Simulation summary

orthorhombic AuInF4 in Cmmm, No. 65 by PBE+D3(BJ) -> lowest zone-center optical phonon frequency (negative if imaginary) -115.2 cm⁻¹